r2SCAN+rVV10 gives the (010) surface of In4NP2As (Cm) (4.0 Å film) an E_surf of 0.63 J/m².
r2SCAN gives the (110) surface of Ta3Pt4 (I4/mmm) (4.7 Å thick layer) an E_surf of 1.96 J/m².
r2SCAN+SOC predicts that the (100) surface of V3PtN (C2/m) (13.2 Å film) (remark: doubtful: it includes the strain energy of another functional's geometry) has an E_surf of 2.67 J/m².
PBEsol gives the (110) surface of HfCrRuAl (F-43m) (11.0 Å film) an E_surf of 2.47 J/m².
LDA predicts that the (11-20) surface of Ba4N2HBr (R-3m) (4.0 Å film) (remark: doubtful: it includes the strain energy of another functional's geometry) has an E_surf of 0.50 J/m².
PBEsol gives the (010) surface of Mg2AgInSe4 (Cm) (6.4 Å thick layer) an E_surf of 0.42 J/m².
HSE06 gives the (100) surface of Ni3Cu7 (C2/m) (12.4 Å thick layer) (remark: doubtful: it includes the strain energy of another functional's geometry) an E_surf of 1.92 J/m².
HSE06 gives the (010) surface of ordered AlAs0.4Sb0.6 (Cm) (4.2 Å thick layer) an E_surf of 0.54 J/m².
r2SCAN gives the (010) surface of ordered In0.25Ga0.75P0.25Sb0.75 (P1) (10.7 Å thick layer) an E_surf of 0.47 J/m².
PET-OMAD-S (machine-learned potential) gives the (100) surface of Ag2HgSI2 (Cmc21) (6.8 Å thick layer) an E_surf of 0.13 J/m².
rSCAN predicts that the (11-20) surface of NaRhS2 (P-3m1) (5.4 Å film) (remark: doubtful: it includes the strain energy of another functional's geometry) has an E_surf of 1.12 J/m².
AM05 predicts that the (10-10) surface of Ti3Pd3Ge2Si (P-62m) (11.3 Å thick layer) (remark: doubtful: it includes the strain energy of another functional's geometry) has an E_surf of 2.25 J/m².
r2SCAN gives the (11-20) surface of SrMgPd2 (R-3m) (4.5 Å thick layer) an E_surf of 0.95 J/m².
PBEsol predicts that the (110) surface of ordered In0.5Al0.5As0.5Sb0.5 (Pmn21) (11.2 Å thick layer) has an E_surf of 0.50 J/m².
r2SCAN+SOC predicts that the (110) surface of TaNbVW (F-43m) (6.7 Å thick layer) has an E_surf of 2.75 J/m².
r2SCAN predicts that the (11-20) surface of TiTaAlN (P-6m2) (7.5 Å thick layer) has an E_surf of 2.43 J/m².
N12 predicts that the (100) surface of Cd2Zn3S4Se (I-4m2) (5.9 Å film) (remark: doubtful: it includes the strain energy of another functional's geometry) has an E_surf of 0.38 J/m².
r2SCAN predicts that the (10-10) surface of PdAuIn2 (P-3m1) (7.3 Å thick layer) has an E_surf of 0.75 J/m².
PBEsol gives the (110) surface of MgSc3In2 (P4/mmm) (5.0 Å film) an E_surf of 1.17 J/m².
SevenNet-0 (machine-learned potential) predicts that the (001) surface of Y2SiS (I41/amd) (11.3 Å thick layer) has an E_surf of 0.71 J/m².
PET-OMAD-S (machine-learned potential) predicts that the (100) surface of AgCu5 (Cmmm) (10.9 Å thick layer) has an E_surf of 1.67 J/m².
optB86b-vdW+SOC gives the (001) surface of CmAs (Fm-3m) (11.6 Å thick layer) (remark: doubtful: it includes the strain energy of another functional's geometry) an E_surf of 0.92 J/m².
r2SCAN+rVV10 predicts that the (001) surface of PtPd4Cu4 (I4/mmm) (7.4 Å thick layer) (remark: doubtful: it includes the strain energy of another functional's geometry) has an E_surf of 2.07 J/m².
HSE06 gives the (010) surface of ScHf5C6 (C2/m) (14.7 Å thick layer) (remark: doubtful: it includes the strain energy of another functional's geometry) an E_surf of 3.71 J/m².
SevenNet-l3i5 (machine-learned potential) predicts that the (100) surface of Y3AsS2 (Immm) (3.9 Å film) has an E_surf of 1.03 J/m².
HSE06 predicts that the (110) surface of Pd7Al3 (C2/m) (3.9 Å thick layer) (remark: doubtful: it includes the strain energy of another functional's geometry) has an E_surf of 1.60 J/m².
PBEsol gives the (100) surface of Au5Ag2Al (Pbam) (14.0 Å film) an E_surf of 1.16 J/m².
PET-OMAD-S (machine-learned potential) gives the (110) surface of YSc4 (I4/m) (15.5 Å film) an E_surf of 1.34 J/m².
PBEsol gives the (11-20) surface of AgCl (R3m) (4.2 Å thick layer) an E_surf of 0.12 J/m².
r2SCAN+SOC predicts that the (100) surface of MgZr2In (I4/mmm) (10.9 Å film) (remark: doubtful: it includes the strain energy of another functional's geometry) has an E_surf of 1.47 J/m².
MACE-MPA-0 (machine-learned potential) gives the (100) surface of LaFeSi2 (Cmcm) (8.2 Å thick layer) an E_surf of 1.40 J/m².
PET-MAD-S 1.6 (machine-learned potential) gives the (100) surface of Ba3Pd7In2 (C2/m) (14.0 Å film) an E_surf of 0.90 J/m².